Computed values

- Ga5Al3N8 in Cm, Cm order with 58% unlike pairs: PET-MAD-S 1.6 (machine-learned potential) energy relative to the Cm order with 50% unlike pairs -1.768 meV/atom
- Zn2GeSiN4 in P21, +0.5% biaxial strain in the (001) plane: DFT (LDA) lattice constant a 5.333 Å, lattice constant b 5.090 Å, lattice constant c 6.249 Å, density 5.628 g/cm³, mean distance to the nearest neighbour 1.833 Å, shortest distance from N to its first shell of neighbours 1.746 Å
- ω-tantalum metal: DFT (LDA) elastic constant C44 -6.25 GPa
- linnaeite (tricobalt tetrasulfide): DFT-r2SCAN (remark: doubtful: it includes the strain energy of another functional's geometry) formation energy -0.50 eV per atom; vs observed: formation enthalpy = -347.5 kJ/mol, or -0.5145 eV/atom (linnaeite, 298 K)
- Ag5In4Sn in Cm, +2% biaxial strain in the (010) plane: DFT-PBEsol calculated band gap 0.00 eV
- Al3As2Sb in P3m1: PET-MAD-S 1.6 (machine-learned potential) (remark: without LO-TO splitting) highest zone-center phonon 368 cm⁻¹
- Rb2Na2PBr in P4mm: DFT-PBE (remark: doubtful: the gap is so narrow that the bands may be inverted) hole mass (harmonic mean over directions) 0.288 m_e
- Zr4CN2 in I4/mmm, +3% uniaxial strain along [110]: PET-OMat-S (machine-learned potential) energy relative to the unstrained cell 9.199 meV/atom, uniaxial stress, positive in tension 6.641 GPa
- Sr2SnTiO6 in Pmm2, on the lattice of Ba2SnTiO6: DFT (LDA) calculated band gap 2.42 eV
- Ge5SiN8 in R-3m, -2% biaxial strain in the (10-10) plane: HSE06@PBE calculated smallest direct gap 3.415 eV
- HgZnSSe in R3m: DFT (LDA) (remark: doubtful: it includes the strain energy of another functional's geometry) formation energy -0.46 eV per atom
- InGaAl4P6 in C222, +1.5% uniaxial strain along [010]: PBE+D3(BJ) hole mass (harmonic mean over directions) 0.298 m_e